At the DFT-r2SCAN level, SrCaYBiO₆ (space group #16) shows a volume of 14.5 Å³/atom.
According to DFT-r2SCAN, SrCaCr₂O₈ (space group #119) has a volume of 14.6 Å³/atom.
According to DFT-r2SCAN, Pd₉SnSb₂ (space group #123) has a volume of 16.2 Å³/atom.
At the DFT-r2SCAN level, NaBe2In3F8 (space group P-3m1) shows a volume of 15.0 Å³/atom.
At the DFT-r2SCAN level, Ba₂Au₃Ga₄Sb (space group #115) shows a volume of 23.7 Å³/atom.
According to r2SCAN+rVV10, Sr₂SeAt₂ (space group #164) has a volume of 40.1 Å³/atom.
According to DFT-r2SCAN, Pt₂ZrGa (space group #225) has a volume of 16.8 Å³/atom.
According to r2SCAN+rVV10, MgPuBr₆ (space group #162) has a volume of 32.6 Å³/atom.